Calculated properties

Calculations on β-ZnP$_2$O$_6$ (100) (terminated by half a layer of O, with O and 2 P beneath, from the bulk band edges) with hybrid DFT (HSE06) yield a valence band maximum below the vacuum level of 11.56 eV. With r2SCAN with HSE06 band edges, we obtain for a Sb$_{\mathrm{Ge}}$ center in chalcopyrite ZnGeP$_2$ a number of unpaired electrons in the +1 charge state of 0.00, a number of unpaired electrons in the 0 charge state of 1 and a number of unpaired electrons in the -1 charge state of 0.00. With DFT (r2SCAN), we obtain for D019 Fe$_3$Ge (0001) [P6$_3$/mmc] (Fe$_3$Ge-terminated, with Fe$_3$Ge beneath) an electron work function of 4.70 eV. Calculations on a Cl$_{\mathrm{O}}$ center in Nd$_4$Na$_5$Si$_4$O$_{16}$F [I-4] (Wyckoff position 8g (0.11, 0.38, 0.03), chemical potential limit giving the lowest defect formation energy) with r2SCAN with HSE06 band edges yield an energy of defect formation with the Fermi level at the gap centre of 1.13 eV. With r2SCAN with HSE06 band edges, we obtain for a N$_{\mathrm{O}}$ center in ordered Ge$_{0.5}$Si$_{0.5}$O$_2$ [P3$_1$21] (Wyckoff 6c, x = 0.13, y = 0.72, z = 0.79, in the chemical potential limit that most favors the defect) an energy of defect formation with the Fermi level at the gap centre of 3.17 eV. Calculations on V2S [P4/nmm] with r2SCAN+rVV10 yield a single-layer thickness (outermost atoms, center to center) of 6.38 angstrom, a layer strain upon isolation from the bulk of 0.0 %, a repeat distance per layer in the bulk of 9.04 angstrom and a min. interlayer contact length of 3.46 angstrom. Calculations on VYOSe$_2$ (20-1) [C2/m] (terminated by half a layer of V, with Se beneath) with DFT (r2SCAN) yield a tensile surface stress τ averaged over in-plane directions of -0.2 N/m. With r2SCAN+rVV10, we obtain for Sr2NiCu [P63/mmc] a monolayer total magnetic moment of 0.55 μB per formula unit, a single-layer thickness (outermost atoms, center to center) of 3.84 angstrom, a layer strain upon isolation from the bulk of 1.0 %, a repeat distance per layer in the bulk of 7.82 angstrom and a min. interlayer contact length of 4.54 angstrom. With r2SCAN+rVV10 with HSE06 band edges, we obtain for N on Se's site in Cu3Ga3Te4Se2 [C2] (site 4c at 0.16 0.75 0.66, in the growth that favours it most) an energy of defect formation with the Fermi level at the gap centre of 1.79 eV. Calculations on a V$_{\mathrm{Ge}}^{0}$ center in Sc$_2$GeTe$_4$ [C2/m] (at the Ge-rich extreme) with r2SCAN+rVV10 yield a formation energy of 0.10 eV. Calculations on a V$_{\mathrm{Se}}$ center in CuLaSe$_2$ [P2$_1$/c] (Wyckoff site 4e at 0.41, 0.11, 0.72, growth conditions giving the lowest defect formation energy) with r2SCAN with HSE06 band edges (remark: further charges may be stable) yield a charge-state +2 formation energy (E$_F$ at the VB maximum) of 1.16 eV, a charge-state +1 formation energy (E$_F$ at the VB maximum) of 2.22 eV and a charge-state 0 formation energy (E$_F$ at the VB maximum) of 3.02 eV. With DFT (r2SCAN), we obtain for PdMgLaGe$_2$ (103) [I-4m2] (Mg-terminated, with Ge beneath) an electron work function of 3.56 eV. With DD-RSH-CAM, we obtain for Mg on Ga's site in inverse spinel MgGa2O4 [Imma] (site 4a at 0 0 0) (remark: further charges may be stable) a (-1/0) acceptor level above the valence band of 2.01 eV and a (-1/0) acceptor level below the conduction band of 4.12 eV. Calculations on a Br$_{\mathrm{O}}$ center in Y$_3$O$_4$Br [Cmcm] (Wyckoff 4c, x = 0, y = 0.57, z = 0.25, in the chemical potential limit that most favors the defect) with r2SCAN with HSE06 band edges (remark: further charges may be stable) yield a charge-state +1 formation energy (E$_F$ at the VB maximum) of -2.94 eV, a charge-state 0 formation energy (E$_F$ at the VB maximum) of 1.88 eV and a charge-state -1 formation energy (E$_F$ at the VB maximum) of 7.20 eV. Calculations on Al$_4$CdAs$_4$Se (01-120) [R3m] (CdAl$_4$As$_4$-terminated, with Se beneath, from the bulk band edges) with hybrid DFT (HSE06) yield a valence band maximum below the vacuum level of 5.64 eV. Calculations on Pd$_3$La$_4$Si (001) [Pmm2] (La-terminated, with Pd beneath) with DFT (r2SCAN) yield an electron work function of 2.55 eV. Calculations on Sb on Ge's site in Cu2CdGeTe2S2 [C2] with r2SCAN with HSE06 band edges yield a number of unpaired electrons in the +1 charge state of 0.00, a number of unpaired electrons in the 0 charge state of 1 and a number of unpaired electrons in the -1 charge state of 0.00. With DFT (r2SCAN), we obtain for Au$_2$BaO$_4$ (110) [I4$_1$/a] (terminated by half a layer of Au, with O beneath, from the bulk band edges) a valence band maximum below the vacuum level of 5.43 eV. With DFT (r2SCAN), we obtain for the (001) surface of SrSnSiS4 [P21/m] (ending in Sn over S) a tensile surface stress τ averaged over in-plane directions of -0.1 N/m. Calculations on a Li$_{\mathrm{Zn}}$ center in RbZn$_2$HP$_2$O$_8$ [P-1] (Wyckoff position 2i (0.31, 0.39, 0.89), at the chemical potential limit that most favours the defect) with r2SCAN with HSE06 band edges (remark: further charges may be stable) yield a charge-state 0 formation energy (E$_F$ at the VB maximum) of 1.25 eV and a charge-state -1 formation energy (E$_F$ at the VB maximum) of 3.26 eV. Calculations on a neutral O vacancy in Y3Sc2Al3O12 [Ia-3d] (O-rich) with DFT (r2SCAN) yield a formation energy before geometry optimization of 7.00 eV and a change in total magnetic moment of 0.0 μ_B. Calculations on Er on Ca's site in CaSnO3 [Pnma] with hybrid DFT (HSE06) (remark: further charges may be stable; 4f levels left out) yield a (0/+1) donor level above the valence band of 4.16 eV and a (0/+1) donor level below the conduction band of 0.02 eV. Calculations on Sn$_{\mathrm{Zn}}$–F$_{\mathrm{O}}$ in wurtzite ZnO [P6$_3$mc] with hybrid DFT (HSE06) yield a total magnetisation (charge state +3) of 0 μ_B and a total magnetisation (charge state +1) of 0 μ_B. With r2SCAN with HSE06 band edges, we obtain for a N$_{\mathrm{As}}$ center in Ca$_3$Ge$_2$As$_4$ [P2$_1$/c] (Wyckoff site 4e at 0.03, 0.69, 0.22, growth conditions giving the lowest defect formation energy) a charge-state 0 formation energy (E$_F$ at the VB maximum) of 1.57 eV, a charge-state -1 formation energy (E$_F$ at the VB maximum) of 3.04 eV and a charge-state -2 formation energy (E$_F$ at the VB maximum) of 3.97 eV.